## KCrO3F in P1
HSE06+D3 results
formation energy per atom: -1.91 eV/atom

## Co3NiSi8 in Pm-3m
phonons alone in r²SCAN, at 300 K results
r2SCAN electron mean free path at 300 K, including any spin-orbit correction: 15.3 nm
electron-phonon resistivity ρ_e-ph at T = 300 K: 8.55 micro-ohm cm

## Ca3CoN3 in P63/m
DFT (r2SCAN) results
bulk modulus B_0: 85 GPa

## S2Sn2Te in Ama2, #40
hybrid DFT (HSE06) results
calculated VBM–CBM gap: 0.00 eV

## Cu2HgGeTe2S2 in C2
Boltzmann equation in r²SCAN results
proportion of κ_L due to wave-like phonon tunnelling at 300 K (Boltzmann equation, r2SCAN): 4.72 %
mode-averaged phonon linewidth normalized by frequency at 300 K with the r2SCAN meta-GGA: 2.9 %

## Bi2FeGaO6 in R3, double counting: following, bands: pbesol, kelvin: 600, wavelength: 633
PBEsol+DMFT at 600 K with no U on the anions, paramagnetic, at long wavelengths results
long-wavelength refractive index from DMFT: 2.501

## Sc3IrAl3Si2 in P-62m
Eliashberg theory (on r²SCAN's linear response, with PBEsol's spin-orbit correction) results
electronic heat capacity coefficient calculated with r2SCAN, after any correction for spin-orbit interaction: 7.48 mJ/(mol K²)
T_c (anisotropic Eliashberg, r2SCAN, any SOC correction included): 0.0 K
EPC constant λ (r2SCAN, SOC-corrected where applicable): 0.28
T_c (iso. Eliashberg, r2SCAN, incl. any SOC correction): 0.0 K
λ_ep⟨(ħω)²⟩: 198 meV²
α²F-weighted log-average phonon energy from r2SCAN, including any correction for SOC: 22.3 meV

## B2FeRh3Ru2Ti2 in Pbam, #55
DFT (r2SCAN) results
remark: the magnetic order is undecided
total magnetic moment per atom: 0.45 Bohr magnetons per atom
experiment: B2FeRh3Ru2Ti2 (P4/mbm): saturation moment per atom = 0.22 μB (5 K, at 7 T)

## cesium hydroselenide (CsSeH) in R3m, #160
HSE06+D3 results
average volume per atom: 31.3 Å³ per atom

## AgCd2GaTe4 in I-42m, #121
strained cells' stresses (r²SCAN+rVV10) results
longitudinal modulus used as AMSET input: 66 GPa

## LiYbSb in Pnma, (112) surface
r²SCAN+rVV10 results
surface energy σ: 0.97 J m⁻²

## Ti6IrGa in Pm-3
DFT (LDA) results
average volume per atom: 14.9 Å³ per atom

## SrYScTe4 in Pnma
an optimally tuned hybrid with spin-orbit coupling results
calculated VBM–CBM gap: 1.45 eV

## Bi2SnTe4 in R-3m
r²SCAN+rVV10 results
average volume per atom: 34.1 Å³ per atom

## LiScS2 in R-3m, (0001) surface
DFT (r2SCAN) results
remark: may be polar
surface energy σ: 1.42 J m⁻²

## chalcopyrite BeGeP2
DFT (r2SCAN) results
formation energy per atom: -0.34 eV/atom

## CdCsLuTe3 in Cmcm, #63
r²SCAN+rVV10 results
ρ: 6.16 g/cm3
formation energy with respect to competing phases: -13 meV atom⁻¹
cohesive energy: 3.61 eV/atom
experiment: density = 6.106 g/cm³ (orthorhombic, X-ray density)

## CdCu2Tb2 in Cmmm, #65
DFT (r2SCAN) results
average volume per atom: 21.2 Å³ per atom

## Bi2ScS4Cl in C2/m
AMSET without the carriers' screening of phonons (r²SCAN's bands fitted to HSE06's, with spin-orbit coupling) results
ratio of POP to total scattering rate for electrons in the pristine crystal at T = 300 K: 99 %
ratio of the maximum n-type power factor along the best axis to the worst-axis power factor at the same carrier concentration (AMSET, 300 K): 2.4
AMSET power factor at 300 K and optimal electron doping along the most favourable axis: 2.6 μW/(cm K²)
n-type electrical conductivity from AMSET at a carrier density of 10¹⁹ cm⁻³ and T = 300 K: 63 S/cm
electron mobility at n = 10¹⁹ cm⁻³ and 300 K (AMSET): 39 cm²/(V s)

## As3Bi4S in Pm, #6
r²SCAN, with independent particles results
extinction coefficient k of the film at 193 nm: 1.61
film RI at 193 nm: 1.07
absorber thickness for OD = 3 at λ = 193 nm: 70 nm

## RhSc3Zn2 in P-3m1, #164
DFT (r2SCAN) results
formation energy per atom: -0.63 eV/atom

## As2Ba2Ge in P21/c, #14
HSE06 with spin-orbit coupling where it matters, at 300 K results
conduction-band DOS effective mass from HSE06: 1.70 mₑ

## magnesium orthotellurate (Mg3TeO6) in R-3, #148, temperature: 600
Boltzmann equation in PET-MAD, on a structure that the potential relaxed and DFT didn't results
coherence (tunnelling) conductivity normalised to total κ_L at 600 K (BTE, MLIP force constants): 21.58 %
relative contribution of four-phonon processes to the scattering of heat-carrying modes at 600 K, from the Boltzmann transport equation with a machine-learned potential: 11.1 %
phonon MFP at 50% of cumulative κ_L at 600 K from the Boltzmann transport equation with an MLIP: 13.8 nm
MLIP lattice thermal conductivity in the a direction at 600 K from the phonon BTE: 4.09 W m-1 K-1
bb component of the lattice thermal conductivity tensor at 600 K (BTE with MLIP force constants): 4.09 W m-1 K-1
lattice contribution to the c-axis thermal conductivity at 600 K from Boltzmann transport theory with a machine learning potential (MLP): 3.73 W m-1 K-1

## In2V2O7 in Fd-3m
harmonic phonons (r²SCAN+U, with PBEsol+U's Born charges) results
lowest optical phonon frequency at Γ from r2SCAN+U (negative if imaginary): -88 1/cm
highest Γ-point phonon frequency without LO-TO splitting (r2SCAN+U): 780 1/cm
r2SCAN+U frequency of the lowest cell-doubling zone-boundary phonon (imaginary modes listed as negative): -139 1/cm
r2SCAN+U most negative phonon frequency (0 if no imaginary modes): -139 1/cm
maximum phonon frequency (r2SCAN+U): 804 1/cm